Relaxed structures from a DFT study of a Si vacancy near the interface of Si4O5N2 on Si(001)

They can include metastable forms and reference structures, such as a clean host or a free molecule. Learned potentials proposed many of the starting structures, and made any amorphous part.

A periodic cell (H6N22O54Si153, charge -2), relaxed in HSE06:
235
Lattice="11.5491 0 0 0 11.5491 0 -0.5436 -0.5228 28.8671" pbc="T T T"
O 10.934 7.279 0.146
O 3.297 11.321 0.337
O 0.394 11.358 0.33
Si 10.302 11.416 0.535
Si 9.323 3.824 0.558
O 5.139 6.038 0.611
Si 4.939 11.249 0.633
Si 2.209 3.568 0.663
Si 4.569 7.548 0.678
Si 5.19 3.293 0.834
Si 9.496 7.445 0.994
Si 2.27 7.601 1.048
Si 1.846 11.36 1.145
Si 9.565 1.791 1.836
O 5.55 8.085 1.858
Si 1.8 5.531 2.042
Si 9.556 9.574 1.981
Si 5.473 1.464 2.143
Si 5.463 5.246 2.052
Si 1.841 1.84 2.249
Si 9.391 5.512 2.216
Si 5.525 9.673 2.309
Si 1.809 9.438 2.41
Si 7.572 1.732 3.276
Si 11.351 1.872 3.435
Si 7.394 5.611 3.413
Si 11.401 5.568 3.441
Si 7.61 9.66 3.407
Si 3.645 5.571 3.528
Si 11.328 9.471 3.55
Si 3.692 1.735 3.652
Si 3.68 9.581 3.766
Si 7.477 3.666 4.744
Si 7.484 7.614 4.715
Si 7.564 -0.052 4.835
Si 11.338 -0.08 4.82
Si 11.336 7.506 4.835
Si 3.682 3.699 4.938
Si 11.361 3.72 4.88
Si 3.68 7.525 4.896
Si 3.621 -0.085 5.078
Si 5.638 -0.102 6.246
Si 9.442 -0.075 6.231
Si 5.626 3.694 6.235
Si 9.389 3.727 6.175
Si 1.714 7.55 6.209
Si 9.382 7.547 6.158
Si 5.623 7.568 6.202
Si 1.646 -0.089 6.286
Si 1.725 3.703 6.259
Si 9.403 9.495 7.533
Si 1.692 1.811 7.647
Si 5.595 1.794 7.618
Si 9.404 1.841 7.601
Si 1.715 5.647 7.604
Si 5.617 5.646 7.579
Si 9.381 5.648 7.568
Si 1.676 9.493 7.557
Si 5.585 9.497 7.569
Si 3.663 5.662 8.945
Si 11.318 5.657 8.949
Si 3.616 9.518 8.892
Si 7.494 9.506 8.939
Si 11.317 9.507 8.92
Si 3.652 1.793 8.955
Si 7.486 1.821 8.992
Si 11.317 1.818 8.979
Si 7.493 5.659 8.985
Si 3.629 -0.137 10.299
Si 7.49 -0.124 10.322
Si 11.33 -0.13 10.314
Si 3.644 3.719 10.308
Si 11.323 3.73 10.328
Si 3.615 7.623 10.285
Si 7.461 7.603 10.327
Si 11.331 7.611 10.294
Si 7.421 3.744 10.356
Si 9.371 3.68 11.642
Si 9.41 7.632 11.644
Si 1.714 -0.153 11.678
Si 5.546 -0.115 11.664
Si 9.414 -0.146 11.692
Si 1.723 3.693 11.674
Si 1.695 7.596 11.682
Si 5.512 7.714 11.675
Si 5.493 3.822 11.766
Si 9.343 5.651 12.868
Si 5.523 1.802 13.018
Si 1.675 5.622 13.003
Si 1.723 1.764 13.062
Si 9.395 1.776 13.054
Si 5.295 5.851 13.069
Si 1.84 9.509 13.088
Si 9.405 9.506 13.102
Si 5.528 9.602 13.136
Si 7.384 5.86 14.093
Si 11.223 5.456 14.232
Si -0.223 1.706 14.423
Si 3.654 1.801 14.446
Si 7.441 1.76 14.387
Si -0.15 9.411 14.367
Si 7.497 9.599 14.53
Si 3.367 5.912 14.631
Si 3.696 9.255 14.576
Si 7.244 3.905 15.282
Si -0.128 7.361 15.529
Si 3.746 -0.194 15.718
Si 3.596 3.804 15.716
Si 7.37 7.558 15.709
Si -0.194 -0.248 15.785
Si 11.229 3.612 15.803
Si 7.602 -0.013 16.034
Si 9.01 3.874 16.709
Si 1.855 6.688 16.66
Si 5.563 4.565 16.804
Si 9.438 7.091 16.756
Si 1.782 0.174 16.936
H 1.753 1.672 16.964
Si 1.701 4.263 17.015
Si 5.499 6.963 17.154
Si 5.555 -0.046 17.274
N 9.269 5.427 17.397
Si 9.669 -0.061 17.451
O 8.262 2.765 17.744
O 1.794 7.733 17.971
O 5.407 10.138 18.231
O 5.983 3.955 18.324
N 5.622 1.344 18.401
N 9.819 7.608 18.406
O 9.498 10.204 18.44
O 10.216 1.085 18.533
O 1.938 3.659 18.536
Si 6.854 2.616 18.559
O 6.448 6.836 18.554
Si 9.712 5.983 18.92
Si 1.867 -0.098 19.257
O 11.113 5.355 19.441
Si 9.431 8.91 19.402
Si 1.918 8.289 19.488
N 3.565 -0.132 19.609
O 3.502 8.642 19.632
Si 4.474 9.935 19.556
Si 4.536 1.299 19.761
N 1.059 1.429 19.91
Si 7.206 7.047 19.924
N 1.211 9.896 19.881
Si 10.889 1.253 20.01
Si 1.916 2.988 19.999
N 7.855 8.663 20.032
O 7.38 2.321 20.067
N 8.55 5.925 20.155
O 1.373 7.045 20.477
N 3.477 2.492 20.558
Si 0.473 5.662 20.743
O 10.432 8.967 20.738
O 7.598 -0.294 20.829
O 5.463 9.724 20.823
O 10.686 -0.089 20.879
O 10.168 2.408 20.908
O 1.337 4.255 20.955
H 6.232 6.867 21.009
Si 7.064 9.745 21.064
Si -0.004 10.111 21.086
Si 7.047 1.194 21.195
N 5.371 1.142 21.316
Si 9.086 5.641 21.731
Si 3.886 1.583 22.042
N 10.821 5.876 22.015
H 2.913 0.491 22.085
Si 9.271 2.64 22.25
O 8.714 4.148 22.225
O 7.971 1.682 22.434
O 8.164 6.664 22.602
O 7.353 9.254 22.605
O 0.675 10.304 22.58
Si 7.268 7.801 23.305
O 5.679 7.413 23.377
O 3.971 2.021 23.622
O 10.163 2.403 23.571
H 1.394 4.857 23.678
Si 11 6.162 23.7
O 10.808 7.744 24.06
Si 1.054 10.845 24.086
H 7.107 4.376 24.335
N 0.891 5.462 24.311
O 3.261 8.056 24.341
O 2.537 -0.077 24.363
O 0.057 0.485 24.536
O 9.7 5.535 24.468
Si 4.747 7.496 24.692
Si 3.609 1.03 24.893
Si 10.525 1.616 24.921
N 7.851 7.744 24.922
N 0.911 9.457 25.086
N 7.151 4.941 25.171
Si 8.42 6.087 25.3
Si 10.937 8.737 25.336
O 4.933 0.256 25.421
O 4.648 6.012 25.376
Si 2.222 8.474 25.535
O 9.813 9.884 25.482
O 9.262 0.886 25.626
N 5.395 8.609 25.833
O -0.474 2.714 25.967
Si 1.37 5.533 25.961
Si 7.077 8.822 26.036
N 7.29 10.545 26.042
O 3.073 1.949 26.117
Si 5.777 5.132 26.171
O 1.847 7.055 26.229
Si 8.923 10.994 26.274
O 2.501 4.457 26.386
O 2.974 9.36 26.645
Si 5.938 -0.093 26.661
O 10.938 7.881 26.703
N 5.124 3.668 26.8
N 8.897 6.159 26.93
Si 3.428 3.28 27.008
N 0.016 5.223 26.989
Si 4.463 9.091 27.18
O 6.481 1.287 27.316
Si -0.38 3.578 27.326
O 6.329 6.015 27.427
Si 10.486 6.491 27.412
O 7.471 8.371 27.55
Si 6.082 2.742 27.944
Si 7.66 6.789 27.939
N 5.097 10.532 27.888
O 9.225 11 27.869
O 0.722 2.832 28.225
O 4.377 7.891 28.239
O 9.876 3.546 28.263
O 7.434 3.42 28.504
H 1.217 7.311 28.555
N 3.196 2.992 28.722

A periodic cell (H6N22O54Si153, charge +1, net moment 1 μB), relaxed in HSE06:
235
Lattice="11.5491 0 0 0 11.5491 0 -0.5436 -0.5228 28.8671" pbc="T T T"
O 10.937 7.275 0.143
O 3.291 11.321 0.341
O 0.387 11.357 0.337
Si 10.296 11.415 0.532
Si 9.323 3.823 0.553
O 5.142 6.035 0.616
Si 4.932 11.244 0.63
Si 2.209 3.568 0.673
Si 4.564 7.543 0.679
Si 5.19 3.291 0.835
Si 9.496 7.437 0.984
Si 2.261 7.597 1.042
Si 1.839 11.358 1.144
Si 9.554 1.789 1.835
O 5.524 8.077 1.88
Si 1.786 5.532 2.046
Si 9.544 9.569 1.971
Si 5.461 1.459 2.145
Si 5.458 5.243 2.053
Si 9.385 5.509 2.214
Si 1.829 1.837 2.254
Si 5.508 9.67 2.309
Si 1.795 9.433 2.406
Si 7.559 1.73 3.273
Si 11.335 1.869 3.437
Si 7.387 5.611 3.41
Si 11.385 5.562 3.447
Si 7.598 9.657 3.397
Si 3.632 5.571 3.524
Si 11.311 9.468 3.544
Si 3.679 1.732 3.653
Si 3.662 9.581 3.765
Si 7.455 3.664 4.739
Si 7.464 7.615 4.706
Si 7.544 -0.057 4.829
Si 11.314 -0.084 4.82
Si 11.313 7.505 4.832
Si 3.657 3.699 4.932
Si 11.331 3.712 4.889
Si 3.658 7.524 4.888
Si 3.599 -0.087 5.079
Si 5.618 -0.107 6.241
Si 9.413 -0.083 6.232
Si 5.6 3.696 6.225
Si 9.351 3.718 6.186
Si 1.691 7.548 6.201
Si 9.355 7.546 6.152
Si 5.599 7.567 6.189
Si 1.621 -0.093 6.283
Si 1.701 3.7 6.256
Si 9.365 9.487 7.534
Si 1.663 1.807 7.642
Si 5.563 1.796 7.604
Si 9.352 1.826 7.616
Si 1.683 5.647 7.596
Si 5.583 5.648 7.566
Si 9.341 5.651 7.564
Si 1.646 9.488 7.551
Si 5.556 9.489 7.559
Si 3.628 1.789 8.944
Si 3.633 5.662 8.934
Si 11.281 5.661 8.934
Si 3.586 9.51 8.881
Si 7.451 9.49 8.941
Si 11.284 9.504 8.91
Si 7.421 1.805 9.013
Si 11.282 1.822 8.966
Si 7.448 5.661 8.98
Si 7.393 -0.159 10.341
Si 3.593 -0.146 10.283
Si 11.271 -0.126 10.292
Si 3.625 3.718 10.29
Si 11.29 3.737 10.308
Si 3.571 7.621 10.28
Si 7.406 7.593 10.342
Si 11.28 7.611 10.284
Si 7.4 3.752 10.353
Si 1.671 -0.116 11.632
Si 9.341 -0.124 11.648
Si 1.697 3.704 11.634
Si 9.354 3.699 11.638
Si 9.363 7.632 11.642
Si 5.446 -0.194 11.73
Si 1.648 7.595 11.667
Si 5.442 7.67 11.7
Si 5.472 3.79 11.751
Si 9.363 5.658 12.886
Si 1.681 1.789 13.023
Si 5.522 1.772 12.999
Si 9.341 1.781 13.021
Si 1.653 5.619 12.979
Si 1.65 9.546 13.026
Si 9.273 9.545 13.041
Si 5.298 5.8 13.084
Si 5.406 9.488 13.252
Si 7.395 5.84 14.089
Si 11.256 5.503 14.265
Si 11.233 9.477 14.305
Si -0.27 1.711 14.36
Si 3.634 1.843 14.366
Si 7.417 1.75 14.395
Si 7.431 9.644 14.543
Si 3.344 5.847 14.621
Si 3.391 9.476 14.654
Si 7.25 3.895 15.291
Si -0.029 7.476 15.466
Si 7.587 7.591 15.638
Si 3.596 3.784 15.735
Si -0.265 -0.21 15.763
Si 3.704 -0.019 15.802
Si 11.14 3.591 15.753
Si 7.586 0.005 16.061
Si 2.297 7.725 16.089
Si 8.991 3.893 16.742
Si 5.572 4.466 16.84
Si 9.604 7.118 16.785
H 1.559 1.748 16.936
Si 1.704 0.138 16.96
Si 1.648 3.396 16.955
Si 5.867 6.823 17.052
Si 5.566 -0.019 17.313
N 9.309 5.456 17.372
Si 9.661 -0.051 17.488
O 2.037 7.984 17.738
O 8.273 2.796 17.787
O 5.386 10.123 18.186
N 5.644 1.352 18.434
O 5.988 3.946 18.366
N 9.889 7.605 18.433
O 9.531 10.188 18.432
O 10.232 1.093 18.545
O 1.946 3.599 18.529
Si 6.88 2.612 18.622
O 6.474 6.872 18.558
Si 9.723 5.97 18.93
Si 1.884 -0.073 19.307
O 11.104 5.288 19.413
Si 1.975 8.333 19.357
Si 9.476 8.909 19.428
N 3.586 -0.122 19.586
O 3.551 8.637 19.633
Si 4.501 9.941 19.561
Si 4.559 1.303 19.808
N 1.234 9.908 19.825
N 1.073 1.434 19.92
Si 10.893 1.248 20.042
Si 7.238 7.066 19.964
N 7.891 8.674 20.034
O 7.401 2.33 20.113
Si 1.942 2.982 20.051
N 8.552 5.917 20.14
O 1.373 7.042 20.224
N 3.499 2.491 20.586
Si 0.485 5.682 20.683
O 10.485 8.954 20.741
O 7.637 -0.274 20.835
O 5.51 9.755 20.798
O 10.717 -0.115 20.866
O 10.181 2.397 20.928
O 1.378 4.292 20.915
H 6.201 6.886 20.982
Si 7.107 9.765 21.083
Si 0.046 10.097 21.094
Si 7.075 1.198 21.249
N 5.393 1.138 21.342
Si 9.114 5.661 21.736
N 10.86 5.918 21.972
H 2.943 0.483 22.088
Si 3.912 1.58 22.093
O 8.747 4.164 22.204
Si 9.296 2.657 22.286
O 7.994 1.699 22.474
O 8.167 6.711 22.535
O 7.376 9.272 22.609
O 0.752 10.301 22.553
Si 7.281 7.814 23.316
O 5.693 7.433 23.362
O 10.198 2.429 23.588
O 3.989 2.026 23.652
H 1.356 4.795 23.695
Si 11.026 6.184 23.686
O 10.831 7.761 24.041
Si 1.081 10.842 24.091
H 7.116 4.358 24.33
N 0.902 5.466 24.297
O 3.275 8.058 24.332
O 2.558 -0.072 24.36
O 9.693 5.556 24.399
O 0.064 0.478 24.491
Si 4.759 7.494 24.687
Si 3.621 1.024 24.929
Si 10.549 1.609 24.93
N 7.87 7.74 24.917
N 0.926 9.457 25.079
N 7.161 4.935 25.156
Si 8.432 6.077 25.291
Si 10.95 8.742 25.336
O 4.948 0.251 25.431
O 4.662 6.004 25.352
Si 2.238 8.47 25.531
O 9.825 9.885 25.479
O 9.277 0.881 25.614
N 5.41 8.598 25.835
O -0.441 2.698 25.976
Si 1.377 5.528 25.957
Si 7.09 8.818 26.04
N 7.3 10.541 26.042
O 3.073 1.94 26.14
Si 5.784 5.124 26.16
O 1.852 7.051 26.216
Si 8.932 10.993 26.272
O 2.506 4.45 26.374
O 2.987 9.353 26.643
Si 5.953 -0.099 26.674
O 10.947 7.873 26.692
N 5.128 3.663 26.799
N 8.912 6.144 26.916
Si 3.431 3.283 27.016
N 0.024 5.215 26.983
Si 4.475 9.082 27.182
O 6.493 1.282 27.327
Si -0.372 3.571 27.332
O 6.337 6.011 27.411
Si 10.497 6.485 27.408
O 7.493 8.36 27.547
Si 6.086 2.739 27.944
Si 7.67 6.775 27.926
N 5.104 10.524 27.895
O 9.228 11.007 27.867
O 0.72 2.827 28.242
O 4.387 7.887 28.247
O 9.875 3.54 28.259
O 7.43 3.428 28.51
H 1.209 7.311 28.548
N 3.195 3.001 28.732

A periodic cell (H6N22O54Si153, charge +1, net moment 1 μB), relaxed in HSE06:
235
Lattice="11.5491 0 0 0 11.5491 0 -0.5436 -0.5228 28.8671" pbc="T T T"
O 10.931 7.28 0.159
O 3.296 11.325 0.339
O 0.389 11.359 0.331
Si 10.299 11.418 0.525
Si 9.315 3.829 0.557
O 5.142 6.038 0.612
Si 4.936 11.249 0.625
Si 2.206 3.567 0.664
Si 4.567 7.547 0.677
Si 5.189 3.291 0.831
Si 9.488 7.444 0.993
Si 2.265 7.598 1.037
Si 1.842 11.36 1.137
Si 9.559 1.792 1.827
O 5.531 8.079 1.877
Si 5.461 5.244 2.047
Si 1.793 5.533 2.036
Si 9.55 9.576 1.97
Si 5.47 1.46 2.139
Si 1.835 1.838 2.245
Si 9.384 5.513 2.217
Si 5.517 9.674 2.301
Si 1.803 9.435 2.398
Si 7.569 1.731 3.264
Si 11.344 1.872 3.423
Si 7.389 5.612 3.409
Si 11.395 5.568 3.433
Si 7.606 9.661 3.392
Si 3.639 5.574 3.517
Si 11.321 9.471 3.535
Si 3.688 1.736 3.642
Si 3.672 9.585 3.755
Si 7.472 3.662 4.731
Si 7.478 7.619 4.699
Si 7.558 -0.052 4.819
Si 11.33 -0.08 4.803
Si 11.33 7.508 4.819
Si 3.676 3.701 4.922
Si 11.354 3.717 4.868
Si 3.674 7.528 4.88
Si 3.612 -0.082 5.066
Si 9.375 7.548 6.138
Si 5.632 -0.102 6.224
Si 9.435 -0.078 6.213
Si 1.72 3.704 6.24
Si 5.619 3.694 6.216
Si 9.38 3.722 6.162
Si 1.708 7.551 6.19
Si 5.617 7.57 6.181
Si 1.635 -0.087 6.267
Si 9.374 5.647 7.542
Si 1.666 9.495 7.533
Si 5.582 9.5 7.543
Si 9.398 9.494 7.512
Si 1.682 1.812 7.625
Si 5.586 1.792 7.593
Si 9.395 1.833 7.588
Si 1.708 5.648 7.581
Si 5.612 5.647 7.552
Si 3.643 1.798 8.926
Si 3.66 5.655 8.915
Si 11.309 5.654 8.919
Si 3.609 9.518 8.856
Si 7.487 9.506 8.913
Si 11.31 9.507 8.898
Si 7.467 1.821 8.972
Si 11.312 1.825 8.96
Si 7.487 5.655 8.954
Si 3.607 7.625 10.24
Si 3.619 -0.142 10.262
Si 7.494 -0.13 10.3
Si 11.306 -0.129 10.289
Si 3.635 3.717 10.283
Si 7.42 3.746 10.329
Si 11.31 3.735 10.305
Si 7.47 7.598 10.289
Si 11.312 7.607 10.261
Si 1.708 -0.102 11.636
Si 5.528 -0.08 11.626
Si 1.713 3.699 11.638
Si 9.362 3.683 11.62
Si 1.689 7.555 11.625
Si 9.403 7.63 11.624
Si 5.509 7.671 11.616
Si 9.405 -0.124 11.683
Si 5.488 3.809 11.728
Si 9.348 5.65 12.843
Si 1.693 1.787 13.049
Si 5.534 1.81 13.014
Si 9.387 1.796 13.047
Si 1.657 5.613 12.985
Si 5.312 5.83 13.034
Si 1.692 9.488 12.998
Si 9.404 9.516 13.063
Si 5.662 9.562 13.052
Si 7.392 5.841 14.068
Si 11.212 5.45 14.223
Si 3.671 9.848 14.194
Si -0.239 1.72 14.42
Si 7.44 1.768 14.393
Si 3.639 1.856 14.395
Si -0.203 9.441 14.396
Si 7.54 9.657 14.539
Si 3.381 5.887 14.569
Si 7.266 3.911 15.295
Si -0.168 7.368 15.496
Si 7.496 7.587 15.628
Si 3.565 3.835 15.738
Si -0.217 -0.217 15.791
Si 3.726 -0.054 15.841
Si 11.214 3.619 15.806
Si 7.619 0.018 16.056
Si 9.015 3.878 16.744
Si 1.708 6.697 16.719
Si 5.561 4.472 16.82
Si 9.471 7.085 16.798
Si 1.715 0.2 16.994
H 1.699 1.698 16.979
Si 1.667 4.25 17.044
Si 5.805 6.823 17.079
Si 5.604 -0.046 17.322
N 9.278 5.432 17.418
Si 9.677 -0.052 17.489
O 8.262 2.765 17.758
O 1.773 7.743 17.989
O 5.394 10.105 18.197
O 5.979 3.928 18.34
N 5.643 1.332 18.424
N 9.828 7.612 18.422
O 9.496 10.197 18.438
O 10.231 1.096 18.543
O 1.944 3.656 18.543
O 6.502 6.847 18.549
Si 6.874 2.599 18.605
Si 9.727 5.982 18.955
Si 1.87 -0.095 19.316
O 11.142 5.369 19.439
Si 9.438 8.916 19.43
Si 1.916 8.296 19.529
N 3.578 -0.136 19.589
O 3.511 8.629 19.583
Si 4.478 9.926 19.556
Si 4.544 1.294 19.796
N 1.065 1.432 19.928
N 1.224 9.899 19.913
Si 10.89 1.26 20.041
Si 1.927 2.989 20.027
Si 7.234 7.047 19.969
N 7.86 8.664 20.043
O 7.393 2.318 20.099
N 8.558 5.914 20.168
O 1.384 7.044 20.489
N 3.489 2.49 20.564
O 10.446 8.965 20.745
O 7.598 -0.294 20.825
Si 0.475 5.662 20.775
O 5.47 9.719 20.806
O 10.681 -0.098 20.871
O 10.167 2.414 20.92
O 1.344 4.255 20.958
H 6.19 6.853 20.977
Si 7.068 9.749 21.089
Si -0.002 10.113 21.127
Si 7.058 1.187 21.236
N 5.377 1.137 21.334
Si 9.085 5.64 21.767
N 10.821 5.877 22.024
H 2.922 0.491 22.082
Si 3.894 1.586 22.076
O 8.701 4.144 22.226
Si 9.278 2.645 22.281
O 7.987 1.671 22.46
O 8.141 6.694 22.562
O 7.349 9.263 22.617
O 0.678 10.318 22.596
Si 7.259 7.808 23.328
O 5.672 7.425 23.372
O 3.973 2.029 23.639
O 10.185 2.417 23.581
H 1.302 4.741 23.735
Si 11.004 6.166 23.721
O 10.822 7.745 24.071
Si 1.058 10.855 24.117
N 0.89 5.457 24.317
O 3.258 8.065 24.341
O 2.544 -0.071 24.361
H 7.108 4.355 24.352
O 9.673 5.542 24.435
O 0.062 0.498 24.544
Si 4.74 7.498 24.695
Si 3.609 1.03 24.917
Si 10.529 1.623 24.939
N 7.853 7.741 24.929
N 0.911 9.464 25.099
N 7.143 4.94 25.173
Si 8.413 6.08 25.312
O 4.938 0.26 25.425
O 4.642 6.013 25.371
Si 10.937 8.744 25.351
Si 2.223 8.478 25.54
O 9.812 9.889 25.474
O 9.257 0.892 25.62
N 5.396 8.607 25.836
O -0.476 2.727 25.977
Si 1.37 5.535 25.972
Si 7.076 8.823 26.045
N 7.29 10.545 26.041
O 3.064 1.948 26.13
Si 5.767 5.133 26.172
O 1.837 7.059 26.224
Si 8.921 10.998 26.269
O 2.497 4.457 26.392
Si 5.944 -0.091 26.665
O 10.93 7.889 26.716
O 2.975 9.36 26.652
N 5.119 3.668 26.803
N 8.899 6.153 26.935
Si 3.424 3.283 27.015
N 0.017 5.228 27.002
Si 4.466 9.092 27.182
O 6.488 1.288 27.319
Si -0.382 3.585 27.338
O 6.324 6.019 27.424
Si 10.486 6.495 27.423
O 7.475 8.37 27.556
Si 6.082 2.743 27.94
Si 7.655 6.787 27.939
N 5.099 10.534 27.89
O 9.224 11.006 27.864
O 0.716 2.829 28.234
O 9.875 3.554 28.275
O 4.385 7.899 28.251
O 7.426 3.43 28.51
H 1.209 7.313 28.546
N 3.193 2.994 28.73
